Computed values

Q: What does SCAN give for Ba2SrIn3Sn3H3 (R3) (remark: doubtful: it includes the strain energy of another functional's geometry)?
A: The enthalpy of mixing ΔH_mix from the P3m1 end members BaInSnH and SrInSnH is 0.290 meV per atom.